crystal, system, method, remark, result
3-atom Pt cluster on a free-standing MoS2 monolayer with 1/16 of the top-layer S atoms removed, "minimum-energy configuration found, non-reacted with the surface", GGA-PBEsol, the same calculation in r2SCAN+rVV10 missed its lab check; the program warned about an electronic state, average energy per atom needed to remove all atoms of the cluster from the surface to vacuum as free atoms 5.10 eV
an O vacancy with added F near the interface of amorphous Al2O3 on amorphous InGaZnO4, 0.4 Å into the amorphous Al2O3 from interface 2, r²SCAN, one site in one model; includes a wider rearrangement of the stack; an unsure charge correction; a lower structure may be missing; not checked against measurements, "binding energy with respect to atomic F (positive = exothermic binding) at EF = EV of amorphous InGaZnO4 3.60 eV; binding energy with respect to atomic F (positive = exothermic binding) at EF = EV + Eg/2 of amorphous InGaZnO4 4.36 eV; binding energy Eb referenced to an isolated F atom, positive for a bound state, for the Fermi level at the conduction band minimum of amorphous InGaZnO4 5.11 eV"
reaction Si3H8* + Cl* → SiH3SiH2SiH2* + HCl* on Sc/Si-terminated ScSi(010) (axes c < a < b), -, harmonic transition-state theory on rev-vdW-DF2, "this method missed its lab check on barriers; the program warned about an electronic state; freeing the products takes more than this barrier; only an estimate, as no saddle converged; a reactant or product has no intact minimum", log10 of the forward rate constant in site⁻¹ s⁻¹ at 200 °C and unit coverages -8.5; log10 of the forward rate constant in site⁻¹ s⁻¹ at 300 °C and unit coverages -4.4; log10 of the forward rate constant in site⁻¹ s⁻¹ at 400 °C and unit coverages -1.6
gas-phase reaction BMe2(OiPr) → BHMe2 + Me2CO, -, PBE0-D3(BJ), not checked against measurements, "enthalpy of activation at 298 K (one step) 200.5 kJ mol⁻¹; STS − S_reactants at 298 K and 1 bar, single step -6 J/(mol K)"